## bare Ru(0001), N atom (in C2H6N; bonded to 2 C, and to 2 Ru of the surface; one of 2 alike) of the adsorbed product of the step Ti(NMe2)3* → Ti(NMe2)2* + NMe2* (earlier: Ti(NMe2)4 dissociates at its bond to NMe2), coverage 0.99 per nm²
r2SCAN on r2SCAN+rVV10 geometries results
remark: the product may have lower forms
initial-state Bader charge of N (no core hole): -1.08 e
q_Bader(N) with the core hole (hole charge included): -1.13 e
Bader electrons gained by the adsorbate upon core-hole creation (overestimates the charge transfer): 0.74

## dried a-SiO₂ slab with a free OH coverage of 1.4 nm⁻² and strained Si exposed at the surface, N atom (in C6H18MoN3; bonded to 2 C and Mo; one of 3 alike) of reacted Mo(NMe2)4 (split into C6H18MoN3 (on O) and C2H6N (on Si)), areal coverage of 0.69 per square nanometer
r2SCAN on r2SCAN+rVV10 geometries results
remark: one small patch, and a learned potential made the glass; the surface is metastable, as it has a lower form; other products may be lower
initial-state Bader charge of N (no core hole): -1.15 e
q_Bader(N) with the core hole (hole charge included): -1.15 e
Bader electrons gained by the adsorbate upon core-hole creation (overestimates the charge transfer): 0.17
range of initial-state N 1s core-level shifts among like atoms (max − min): 0.36 eV